Calculated properties

[r2SCAN] MnZn (space group No. 221): density of electronic states g(E) within roughly 0.2 eV on either side of the Fermi level = 0.473 states/eV per atom, spin polarization near E_F = -41.28 %, maximum spin magnetic moment on a single atom = 3.876 μ_B [experiment: Mn0.50Zn0.50 (alloy, β1, CsCl type, Pm-3m): ordered moment 3.4 μB (for Mn, canted, total Mn moment, neutron diffraction)]
[PBEsol] HfTi2VSi4 (space group No. 25), at 8 GPa: density of electronic states g(E) within roughly 0.2 eV on either side of the Fermi level = 0.585 states/eV per atom